r²SCAN ΔSCF on r²SCAN+rVV10 geometries run on aminated monoclinic HfO2(001), with 3.8 bridging NH2 and 3.8 bridging OH per nm², surface Hf atom (bonded to 5 O, and to O of the adsorbate; 1.4 Å below the adsorbate-free surface's top heavy atom) beside reacted atomic O (turned into H2NO (with NH2 from the slab, on Hf)), coverage 0.95 per nm² (remark: its lab check passed, but had no case like this; the surface is metastable, as it has a lower form; other products may be lower; less sure for a transition metal in a compound) finished: Hf 4f7/2 BE shift from the substrate signal = -0.15 eV, initial-state term of ΔEB(Hf 4f7/2) relative to the substrate line = -0.33 eV, core-hole screening contribution to the Hf 4f7/2 BE shift relative to the substrate signal = 0.18 eV